{"compound": "(100)-oriented Pd surface", "method": "DFT-r2SCAN", "γ_surf [J/m²]": 1.8, "lab value": "Pd (fcc, Fm-3m): mean surface energy 2.1 J/m²"}
{"compound": "orthorhombic perovskite CoYO₃", "method": "DFT-r2SCAN", "density [g cm⁻³]": 6.37}
{"compound": "Fe2Co2Al7", "space_group": "C2/m", "method": "DFT-r2SCAN", "lowest antisite pair formation energy [eV]": 0.13}
{"compound": "trigonal GaInSeS", "space_group": "P3̄m1", "method": "r2SCAN+rVV10", "area-normalized exfoliation energy [meV Å⁻²]": 15.4, "non-dispersion part of the exfoliation energy [meV Å⁻²]": 3}